First-principles data

TiP-type AsZr, (11-20) slab, film 9.5 angstroms in thickness | DFT (LDA) | work function Φ: 4.20 eV
C3HfNbTa (space group Imm2, orthorhombic), (010) slab, film 9.0 angstroms in thickness | WC | work function Φ: 3.44 eV
Nb3Te4 (space group P6_3/m, hexagonal), (0001) slab, film 7.3 angstroms in thickness | DFT-PBE | work function Φ: 4.41 eV
BrMnP (space group Pca2_1, orthorhombic), (100) slab, film 5.8 angstroms in thickness | DFT-PBE (remark: not the ground state) | work function Φ: 4.88 eV
Al2CoCu (space group P4/mmm, tetragonal), (110) slab, film 4.0 angstroms in thickness | DFT-PBEsol | work function Φ: 4.74 eV
Ni2V, slab model of the (001) surface, about 8 Å thick, with silver in place of the outermost nickel | DFT-PBE | work function Φ: 4.38 eV
TaP (space group I41md), (110) surface, 7.1 Å film | DFT-PBE | work function Φ: 4.14 eV
Se4SnTi (space group P2/m, monoclinic), 2D form, 2-layer | PBE+D3(BJ) | work function Φ: 5.69 eV
Ge2Ta (space group P6_222, hexagonal), (0001) slab, film 4.5 angstroms in thickness | DFT-r2SCAN | work function Φ: 4.33 eV
C2HfTa (space group R-3m, rhombohedral), (11-20) slab, film 4.8 angstroms in thickness | DFT-PBEsol | work function Φ: 3.89 eV
S4SnZr (space group P2/m, monoclinic), 2D form, 3-layer | DFT (LDA) | work function Φ: 6.55 eV
ordered Ta0.5Nb0.5S2 (space group P2/m, monoclinic), 2D form, 1-layer | optB88-vdW | work function Φ: 5.49 eV